Computed values

Formula & Symmetry & Functional & Result \\
\hline
Bi2Si2O7 & C2/m & r2SCAN & distance to the next valence band 0.99 eV \\
Ga₃AuMg₂ & Pmm2 & r2SCAN & interband ε2 (0.5 eV) 44; interband ε2 (0.75 eV) 25; interband ε2 (1 eV) 29; interband ε2 (1.25 eV) 26; interband ε2 (1.5 eV) 17; interband ε2 (2 eV) 29 \\
SiTeCl & C2/m & r2SCAN+rVV10 & mean Bader charge (Si) 1.24 e; mean Bader charge (Te) -0.47 e; mean Bader charge (Cl) -0.77 e \\
Ga₃Ru₂La₃ & C2/m & r2SCAN & elastic constant (C11) 103 GPa; elastic constant (C12) 63.5 GPa; elastic constant (C13) 29.3 GPa; elastic constant (C22) 134 GPa; elastic constant (C23) 41.3 GPa; elastic constant (C33) 130 GPa \\